Calculated properties

unsupported 3-cation-layer ZrO2 (201) slab cleaved from the antipolar Pbca phase, orientation given in the axes of a 10.1 × 5.3 × 5.1 Å cell, both faces clean by r2SCAN+rVV10 (remark: not checked against measurements; the film left that phase as it relaxed, and what it became depends on the search) → average net cation charge from Bader analysis in cation layer 1 from the surface, mean of both surfaces 2.60 e, average net cation charge from Bader analysis in cation layer 2 from the surface, mean of both surfaces 2.65 e